| Crystal | Space group | Case | Functional | Result |
|---|---|---|---|---|
| Si<sub>5</sub>Ge<sub>3</sub>Sn<sub>2</sub> | R3m, rhombohedral | at p = 2 GPa | LDA | average DOS within approximately ±0.2 eV of the Fermi level 0.151 states/eV per atom |
| HgLi | R-3m, rhombohedral | - | r2SCAN | average DOS within approximately ±0.2 eV of the Fermi level 0.301 states/eV per atom |
| theta-dinickel silicide | - | - | LAK | average DOS within approximately ±0.2 eV of the Fermi level 0.538 states/eV per atom |
| Ag2I3 | R-3c | at 4 GPa | PBE | average DOS within approximately ±0.2 eV of the Fermi level 0.952 states/eV per atom |
| rock-salt ScS | Fm-3m | +2% biaxial strain in the (001) plane | SCAN | average DOS within approximately ±0.2 eV of the Fermi level 0.538 states/eV per atom; mean Fermi velocity ⟨v<sub>F</sub>⟩ 7.146 10⁵ m/s; energy relative to the unstrained structure 7.886 meV per atom; ⟨σ<sub>∥</sub>⟩ (tension positive) 4.848 GPa |
| θ-CuGa2 | P4/mmm | - | r2SCAN | average DOS within approximately ±0.2 eV of the Fermi level 0.243 states/eV per atom; mean Fermi velocity ⟨v<sub>F</sub>⟩ 11.12 10⁵ m/s |
| HfCo3P2 | P6/mmm | - | r2SCAN | average DOS within approximately ±0.2 eV of the Fermi level 0.653 states/eV per atom; spin polarization around the Fermi energy 50.98 %; largest single-site spin moment (m<sub>max</sub>) 0.434 μB |
| HfWO4 | Cmmm | on the lattice of HfZrO4 | PBEsol | average DOS within approximately ±0.2 eV of the Fermi level 0.877 states/eV per atom |